DFT results

Formula  Space group  Functional  Highest zone-centre vibration of the computed cell [cm⁻¹]
Pb₃Ag  Fm3̄m, no. 225  EAM (force field)  78.81
InGaPAs  Pmc21  r²SCAN  357.3
BiSbMnFeO₆  R3, no. 146  PET-OMat-S (machine-learned potential)  558.8
ordered Al₂Sn₀.₅Ge₀.₅SiO₇  Cm, no. 8  PBE  1103